hexagonal gadolinium(III) oxide (P-3m1, no. 164) by r²SCANh -> maximum atom-resolved spin moment 6.779 Bohr magnetons
zinc-blende HgSe (F-43m) by GGA-PBEsol -> longitudinal wave speed cL in a polycrystal 2.974 km/s, speed of sound (shear waves, polycrystal) 1.345 km/s, Debye temperature (elastic) 146.9 K; vs observed: Debye temperature 151 K (zincblende, from elastic constants, low-temperature limit)
ScSe (scandium monoselenide) (P6_3/mmc, no. 194) by r²SCAN -> lattice parameter a 3.826 Å, length of lattice vector c 12.92 Å, density ρ 5.024 g/cm³, average nearest-neighbor distance 2.709 Å, mean separation ⟨d⟩ between scandium and its 6 closest neighbors 2.738 Å
MgAgAs (P4/nmm, no. 129) by GGA-PBEsol -> electronic density of states near the Fermi level (within about 0.4 eV) 0.106 states/eV per atom, polycrystalline shear modulus in the Voigt-Reuss-Hill approximation 27.63 GPa, Hill-averaged Young's modulus 74.03 GPa, C11 117.9 GPa, C12 41.28 GPa, C13 64.97 GPa